First-principles data

* Au3SbSn2 [C2/c, no. 15]: r2SCAN formation energy per atom -0.1 eV per atom
* Ga2InTe3 [C2/m, no. 12], 2D slab, 1 monolayer: r2SCAN+D3(BJ) formation energy per atom -0.3 eV per atom
* Cs2CuNbS4 [Fddd, no. 70]: PET-OMat-S (machine-learned potential) formation energy per atom -1.1 eV per atom
* HfNb2Se6 [C2/m, no. 12]: rVV10 formation energy per atom -0.9 eV per atom
* GePt2Y [P6_3/mmc, no. 194]: r2SCAN+SOC (remark: doubtful: it includes the strain energy of another functional's geometry) formation energy per atom -1.0 eV per atom
* Ge2Sc2Te5 [Cm, no. 8]: PBEsol formation energy per atom -0.7 eV per atom
* Mo2NbS10Ta2 [Cm, no. 8]: vdW-DF (remark: doubtful: it includes the strain energy of another functional's geometry) formation energy per atom -1.1 eV per atom
* KPO2F2 [Pnma]: PBEsol formation energy per atom -2.5 eV per atom
* Hg3STe2 [Imm2]: r2SCAN+rVV10 (remark: doubtful: it includes the strain energy of another functional's geometry) formation energy per atom -0.2 eV per atom
* AuCo2Sc4 [R-3m, no. 166]: MS-B86bl (remark: doubtful: it includes the strain energy of another functional's geometry) formation energy per atom -0.4 eV per atom
* CNb2Sb [R-3m, no. 166]: HSE06 (remark: doubtful: it includes the strain energy of another functional's geometry) formation energy per atom -0.5 eV per atom
* Hf5ZrAlAs2 [Amm2]: r2SCAN formation energy per atom -0.7 eV per atom
* Ag5Cu3 [C2/m, no. 12]: HSE06 (remark: doubtful: it includes the strain energy of another functional's geometry) formation energy per atom 0.1 eV per atom
* BaPt [P6_3/mmc, no. 194]: PET-OMat-S (machine-learned potential) formation energy per atom -0.7 eV per atom
* Y4CuZn2Ga [R-3m]: r2SCAN formation energy per atom -0.4 eV per atom
* As2BaPt2 [I4/mmm, no. 139]: LDA (remark: doubtful: it includes the strain energy of another functional's geometry) formation energy per atom -0.8 eV per atom
* AgInMg2Se4 [I-42m, no. 121]: PBEsol+D3 (remark: doubtful: it includes the strain energy of another functional's geometry) formation energy per atom -0.8 eV per atom
* AsRuTe [P2_1/c, no. 14]: optB88-vdW (remark: doubtful: it includes the strain energy of another functional's geometry) formation energy per atom -0.3 eV per atom
* Ca3ZnAl3Sn2 [P-62m]: r2SCAN+SOC (remark: doubtful: it includes the strain energy of another functional's geometry) formation energy per atom -0.5 eV per atom
* orthorhombic silver indium selenide: rev-vdW-DF2 (remark: doubtful: it includes the strain energy of another functional's geometry) formation energy per atom -0.3 eV per atom [experiment: AgInSe2 (I-42d): formation enthalpy -241.8 kJ/mol, or -0.6265 eV/atom]
* CdHg4SSe4 [I-4m2, no. 119]: LDA (remark: doubtful: it includes the strain energy of another functional's geometry) formation energy per atom -0.3 eV per atom
* Ge2Ni2Zr [P4/nmm, no. 129]: TM (remark: doubtful: it includes the strain energy of another functional's geometry) formation energy per atom -0.7 eV per atom
* MgIn2Po4 [I-42m]: PBEsol formation energy per atom -0.3 eV per atom
* Ag2Al2La [P4/nmm, no. 129]: PBEsol formation energy per atom -0.4 eV per atom
* Ce2InGe2 [P4/mbm]: PBEsol formation energy per atom -0.6 eV per atom
* O3VZn [P-1, no. 2]: MS1 (remark: doubtful: it includes the strain energy of another functional's geometry) formation energy per atom -2.0 eV per atom
* As4PSbSc8Se2 [C2/m, no. 12]: LDA (remark: doubtful: it includes the strain energy of another functional's geometry) formation energy per atom -1.5 eV per atom
* Te2Ti3 [I4/mmm, no. 139], 2D slab, 1 monolayer: vdW-DF-cx (remark: doubtful: it includes the strain energy of another functional's geometry) formation energy per atom -0.5 eV per atom
* BGa4NP4 [Cm, no. 8]: WC (remark: doubtful: it includes the strain energy of another functional's geometry) formation energy per atom -0.3 eV per atom
* Ba4I5P [C2/m, no. 12]: PBEsol formation energy per atom -1.8 eV per atom
* Ca4Rh2Zn3 [C2/m, no. 12]: PET-OMat-S (machine-learned potential) formation energy per atom -0.4 eV per atom
* GaInSe3 [Cmc2_1, no. 36]: rev-vdW-DF2 formation energy per atom -0.5 eV per atom